First-principles data

## Ba4S3Se [Pm-3m, cubic]
r2SCAN results
formation energy: -2.4 eV per atom

## NbCu [Pmmn]
PBEsol results
formation energy: 0.1 eV per atom

## As2OSe2 [C2/m]
HSE06+D3(BJ) results
formation energy: -0.3 eV per atom

## Al2KNaSi2 [P4mm, tetragonal]
SevenNet-0 (machine-learned potential) results
formation energy: -0.1 eV per atom

## AgF6KPt [P312, trigonal]
LDA results
remark: doubtful: it relaxed to a cell whose proportions differ from the given one's by over 8%
formation energy: -1.8 eV per atom

## Cd2Hg3S2Te3 [R3m, rhombohedral]
r2SCAN+rVV10 results
formation energy: -0.4 eV per atom

## anticotunnite Li2S
PBEsol+D3(BJ) results
remark: doubtful: it includes the strain energy of another functional's geometry
formation energy: -1.5 eV per atom
lab value: Li2S (Fm-3m): formation enthalpy -446 kJ/mol, or -1.541 eV/atom (298 K)

## N2ScY [P4mm, tetragonal]
PET-OMat-S (machine-learned potential) results
formation energy: -1.8 eV per atom